Simulation summary

CuMgGe (space group P4/nmm, no. 129)
functional: DFT (r2SCAN)
r2SCAN electron-phonon resistivity at 300 K in the lowest-resistivity direction: 7.62 μΩ·cm
r2SCAN electrical resistivity anisotropy ratio (max/min): 1.79
r2SCAN electron-phonon resistivity at 77 K in the Ziman approximation: 1.35 μΩ·cm
phonon-limited temperature coefficient of resistivity α (r2SCAN, 300 K): 0.364 % per K
r2SCAN Drude scattering time τ at 300 K: 15.2 fs
unscreened plasma frequency ω$_p$ from the r²SCAN functional: 6.00 eV

BeCaSi (space group P6$_3$/mmc, no. 194)
functional: DFT (r2SCAN)
r2SCAN electron-phonon resistivity at 300 K in the lowest-resistivity direction: 53.10 μΩ·cm
r2SCAN electrical resistivity anisotropy ratio (max/min): 2.80
r2SCAN electron-phonon resistivity at 77 K in the Ziman approximation: 6.19 μΩ·cm
phonon-limited temperature coefficient of resistivity α (r2SCAN, 300 K): 0.422 % per K
r2SCAN Drude scattering time τ at 300 K: 19.9 fs
unscreened plasma frequency ω$_p$ from the r²SCAN functional: 1.91 eV